First-principles data

Compound; Space group; System; Theory; Result
hexagonal CaNi3Ga2; P6/mmm; -; r²SCAN+rVV10; "density 6.73 g/cm³; energy above competing phases -32 meV/atom; cohesive energy 4.29 eV/atom; states at Fermi level 0.28 per eV per atom"
(100)-oriented monoclinic Ba2NbO(PO4)2F surface; P21; -; r2SCAN meta-GGA; surface energy 0.41 J/m²
orthorhombic Li5Sr2Pd5; Pmmm; -; MS2; formation energy -0.37 eV per atom
monoclinic Ti8Mo2Ir; C2/m; -; r2SCAN meta-GGA; net magnetic moment 0.00 μB per atom
trigonal Hg3SiS2F6; P-3m1; -; r²SCAN+rVV10; volume 17.0 Å³ per atom
rhombohedral Bi6UO12; R-3; -; r2SCAN meta-GGA; calculated least direct gap 1.93 eV
rhombohedral V6MnGa; R-3m; -; r2SCAN meta-GGA; volume 13.0 Å³ per atom
tetragonal CuHg2BS4; I-4; -; r²SCAN+rVV10; volume 19.0 Å³ per atom
UPt2Ga; P63/mmc; -; r2SCAN meta-GGA; volume 19.1 Å³ per atom
(111)-oriented tetragonal SmPt3B surface; P4mm; -; RPBE; "adsorption energy of H by RPBE -0.45 eV; adsorption energy of S by RPBE -1.434 eV; adsorption energy of H less that of S by RPBE 0.98 eV"
Zr3AsTe3; P21/m; (001) surface; RPBE; "adsorption energy of H by RPBE 0.47 eV; adsorption energy of OH by RPBE -0.88 eV; adsorption energy of H less that of OH by RPBE 1.35 eV"
orthorhombic Ba3AlAs3; Cmce; -; r²SCAN+rVV10; formation energy -1.29 eV per atom